Simulation summary

Task: estimate the r2SCAN molecular dynamics result for one impact of a neutral 25 eV F atom on Si(100)-(2×1) with F-saturated dimers (1 F on each dimer Si) (perpendicular incidence, path 1.31 Å from one Si lying 2.5 Å below the top and 0.63 Å from a second Si lying 3.9 Å below the top, slab temperature 0 K, depths referenced to the highest host atom, positive downward) (remark: one trajectory, not a mean).
Answer: kinetic energy of the projectile (at 0.6 fs) 25.24 eV, kinetic energy of the projectile (at 4.5 fs) 25.23 eV, kinetic energy of the projectile (at 8.4 fs) 25.25 eV, kinetic energy of the projectile (at 12.4 fs) 25.36 eV, kinetic energy of the projectile (at 16.3 fs) 25.88 eV and kinetic energy of the projectile (at 20.1 fs) 26.87 eV

Q: What does r2SCAN molecular dynamics give for one impact of a neutral 5 eV H atom on amorphous SiO2 with 4.1 Si-CH3 per nm² (normal incidence, aimed 0.1 Å from the highest Si atom, on a line passing 1.28 Å from H 1.7 Å above the top and 1.40 Å from C 0.8 Å above the top, slab at 0 K, depth measured below the host's highest atom, negative above it) (remark: one trajectory, not a mean; a learned potential made the glass)?
A: The kinetic energy of the projectile (at 0.3 fs) is 5.01 eV, the kinetic energy of the projectile (at 2.3 fs) is 5.00 eV, the kinetic energy of the projectile (at 4.4 fs) is 4.95 eV, the kinetic energy of the projectile (at 6.4 fs) is 4.72 eV, the kinetic energy of the projectile (at 8.5 fs) is 4.19 eV and the kinetic energy of the projectile (at 10.7 fs) is 3.57 eV.

Task: estimate the r2SCAN molecular dynamics result for one impact of a neutral 5 eV Cl atom on fluorinated monoclinic HfO2(-111), with 18.3 F per nm² (incident along the normal, aimed at a point 0.1 Å from the highest Hf atom, on a line that passes 0.54 Å from F 1.8 Å above the top and 0.10 Å from Hf at the top, slab at 0 K, at the moment of the greatest force on the projectile) (remark: the total energy wasn't well conserved; one trajectory, not a mean).
Answer: kinetic energy of the projectile 2.08 eV

Task: estimate the r2SCAN molecular dynamics result for one impact of a neutral 15 eV Ar atom on Cu(111) surface, bare before 9.1 Cl per nm² were added (incident along the surface normal, impact point 0.1 Å from the centre of the widest gap among the topmost atoms, path 0.09 Å from Cu at 0.5 Å below the top and 1.39 Å from Cu at 2.5 Å below the top, substrate at 0 K, depths relative to the highest host atom, positive downward) (remark: one trajectory, not a mean).
Answer: kinetic energy of the projectile (at 1.3 fs) 15.06 eV, kinetic energy of the projectile (at 8.9 fs) 15.01 eV, kinetic energy of the projectile (at 16.6 fs) 14.82 eV, kinetic energy of the projectile (at 24.3 fs) 13.86 eV, kinetic energy of the projectile (at 34.9 fs) 1.40 eV and kinetic energy of the projectile (at 60.2 fs) 2.11 eV

Q: What does r2SCAN molecular dynamics give for one impact of a neutral 50 eV Ar atom on Cl-terminated Si0.5Ge0.5(100)-(2×1) (one Cl per dimer atom) (55° from the surface normal, b = 1.64 Å from Cl (2.0 Å above the top) and b = 1.44 Å from Cl (1.9 Å above the top), T_slab = 0 K, depth below the uppermost host atom, negative above) (remark: one trajectory, not a mean)?
A: The kinetic energy of the projectile (at 0.8 fs) is 50.03 eV, the kinetic energy of the projectile (at 5 fs) is 50.00 eV, the kinetic energy of the projectile (at 9.2 fs) is 49.58 eV, the kinetic energy of the projectile (at 13.4 fs) is 47.77 eV, the kinetic energy of the projectile (at 17.8 fs) is 44.25 eV and the kinetic energy of the projectile (at 22.3 fs) is 42.83 eV.

Task: estimate the r2SCAN molecular dynamics result for one impact of a neutral 15 eV He atom on clean (100)-oriented tungsten surface (normal impact, aim point at in-plane distances of 1.86 and 1.91 Å from two outermost-layer W atoms, sample at 0 K, depths referenced to the topmost host atom, negative outward) (remark: one trajectory, not a mean).
Answer: kinetic energy of the projectile (at 253.9 fs) 0.14 eV

Task: estimate the r2SCAN molecular dynamics result for one impact of a neutral 50 eV Ar atom on a-Si3N4 with F and NH (rearranged structure) (incidence ⊥ surface, H 0.33 Å off the incident axis at depth 1.0 Å, N 0.78 Å off it at depth 1.8 Å, slab T = 0 K, depth from the top host atom (+ below, − above)) (remark: one trajectory, not a mean; a learned potential made the glass).
Answer: kinetic energy of the projectile (at 24 fs) 22.63 eV, kinetic energy of the projectile (at 30.1 fs) 20.11 eV, kinetic energy of the projectile (at 44.2 fs) 9.87 eV, kinetic energy of the projectile (at 77.4 fs) 1.56 eV, kinetic energy of the projectile (at 198.6 fs) 0.40 eV and kinetic energy of the projectile (at 279.6 fs) 0.24 eV